Computed values

We ran DD-r2SCAN on Si_i in 4H-SiC (total spin moment of 0 μB in the +4 charge state and 1 μB in the +3 charge state, with a metastable structure in the +3 charge state) (remark: one charge is never the lowest (negative U); an unsure charge correction; such values missed their lab check) and found that its relaxation energy (charge +4, from the geometry of charge +3) is 0.41 eV, its Huang Rhys factor (charge +4, from the geometry of charge +3) is 5.3, its effective phonon energy (charge +4, along the +4/+3 configuration coordinate) is 71 meV, its relaxation energy (charge +3, from the geometry of charge +4) is 0.29 eV, its Huang Rhys factor (charge +3, from the geometry of charge +4) is 4.1 and its effective phonon energy (charge +3, along the +4/+3 configuration coordinate) is 59 meV.

We ran DFT-r2SCAN on Ge_Si in β-Si3N4 (net spin moment: 1 μB for charge -1, 0 μB for charge -2) (remark: one charge is never the lowest (negative U); it has rearranged away from the named sites; such values missed their lab check) and found that its relaxation energy (charge -1, from the geometry of charge -2) is 1.62 eV and its relaxation energy (charge -2, from the geometry of charge -1) is 2.71 eV.